Calculated properties

Zr₂As₃PS₁₂ (Pm) | PBEsol (remark: doubtful: it includes the strain energy of another functional's geometry) | formation energy referenced to the P42/m phases of ZrP₂S₆ and ZrAs₂S₆ 1.319 meV/atom